Simulation summary

We ran r²SCAN+rVV10 on Pt<sub>2</sub>Fe (10-10) (space group #189) (12.7-Å-thick slab) and found that its calculated band gap is 0.00 eV.

We ran rSCAN on the (11-20) surface of CuH (space group P63mc) (7.1 Å film) and found that its calculated band gap is 0.98 eV.

When the (100) surface of ThCr2Si2-type TbFe2Ge2 (space group I4/mmm) (7.9 Å film) is calculated with PBEsol, the calculated band gap is 0.00 eV.

When the (11-20) surface of In5NP2Sb2 (space group R3m) (8.4 Å film) is calculated with HSEsol, the calculated band gap is 0.93 eV.

We ran HISS on AlZn (1 0 0) (space group #129) (9.8-Å-thick slab) and found that its calculated band gap is 0.00 eV.

When SnIn<sub>2</sub>Br<sub>2</sub>I<sub>2</sub> (0 1 0) (space group #12) (10.8-Å-thick slab) is calculated with PBEsol, the calculated band gap is 0.68 eV.

When NbYSi (1 0 0) (space group #139) (3.9-Å-thick slab) is calculated with r²SCAN, the calculated band gap is 0.00 eV.

We ran WC on InAuAg<sub>2</sub> (11-20) (space group #156) (4.5-Å-thick slab) and found that its calculated band gap is 0.00 eV.

We ran HSE06 on CdPb<sub>2</sub>SeTe<sub>2</sub> (1 0 0) (space group #12) (13.0-Å-thick slab) and found that its calculated band gap is 1.46 eV.

We ran HSE06 on AlCu<sub>5</sub>AgPt (11-20) (space group #160) (10.4-Å-thick slab) and found that its calculated band gap is 0.00 eV.

We ran r²SCAN on Ca<sub>2</sub>MgSbBi (space group #36) and found that its calculated band gap is 0.70 eV.

We ran HSE06 on a film, in (110) orientation, of PtRh<sub>8</sub> (slab thickness ca. 11 Å, Miller indices {100} in the underlying cubic lattice, Ir substitution at the outermost Rh positions) and found that its calculated band gap is 0.00 eV.

We ran PBEsol on AlIn<sub>3</sub>N<sub>3</sub>P (11-20) (space group #156) (5.3-Å-thick slab) and found that its calculated band gap is 0.59 eV.

When Mg<sub>6</sub>Hg<sub>3</sub>Se<sub>4</sub>S<sub>2</sub>Te<sub>3</sub> (space group #8) is calculated with B3PW91, the calculated band gap is 1.44 eV.

We ran HISS on a film, in (110) orientation, of Rh<sub>4</sub>RuHf<sub>5</sub> (≈9 Å thick, Rh → Cu substitution at the outermost Rh sites) and found that its calculated band gap is 0.00 eV.

We ran HSE12 on BiAu<sub>2</sub>Y<sub>2</sub> (1 0 0) (space group #127) (7.9-Å-thick slab) and found that its calculated band gap is 0.00 eV.